formula & case & theory & remark & result \\
\hline
bare Mo(110) & reaction MoCl5 → MoCl4* + Cl* at a full inhibitor layer of octylphosphonic acid (bound by OctPO3H2 → PC8H18O3* + ½ H2; 5.9 per nm²), 1.54 nm² cell, gas at 10 Pa & transition-state theory on rev-vdW-DF2//r2SCAN+rVV10 & not checked against measurements; from a constrained structure, not a true saddle; the adsorbed precursor is ionized, so this holds only at about one per cell; the final products' energy is unknown; with estimated vibrations & base-10 logarithm of the per-site net rate in s⁻¹ at 250 °C, assuming no competing reactions -72.9; base-10 logarithm of the per-site net rate in s⁻¹ at 400 °C, assuming no competing reactions -56.9; base-10 logarithm of the per-site net rate in s⁻¹ at 550 °C, assuming no competing reactions -46.7 \\
amorphous SiO2 film surface with an areal OH density of 4.1/nm² & reaction O-[C3H9Si]* + NiCp2 → O-Ni(C5H5)* + [C3H9Si]C5H5 (NiCp2 = bis(cyclopentadienyl)nickel) at a full inhibitor layer of (dimethylamino)trimethylsilane (bound by SiMe3(NMe2) + H* → SiC3H9* + C2H7N; 2.8 per nm²), less one molecule per cell,, slab cell with a surface area of 1.45 nm² & r2SCAN+rVV10 & an unconfirmed saddle; one patch of a glass that a learned potential made; the slab has a lower form & Bader charge on the reacting O atom in the transition state -1.63 e; Bader charge on the reacting Si atom in the transition state 2.93 e; Bader charge on the reacting Ni atom in the transition state 0.89 e; Bader charge on the reacting C atom in the transition state -0.47 e \\